r2SCAN-D4/SMD//B3LYP-D4 predicts that the process NH₂OH + SiH(GeH₃)₃ → SiH(GeH₃)₂(ONH₂) + GeH₄ in the aqueous phase (un-ionized molecules at 1 M in pure water, without explicit solvation) (remark: checked against only a few measurements) has a Gibbs free energy of reaction at 25 °C of -38.0 kJ/mol.
DFT-PBEsol predicts that Pt_3/(2×1)-O/Mo(110) (θ_O = 0.5 ML, O at 3-fold hollow sites) (putative ground state, reactive adsorption included) (remark: the same calculation in r2SCAN+rVV10 missed its lab check; may include a change of the surface itself; it reacts with the surface, and a lower structure may well be missing) has an average adatom–adatom binding energy per atom of the cluster, isolated-adatom reference (positive = attractive) of 0.42 eV.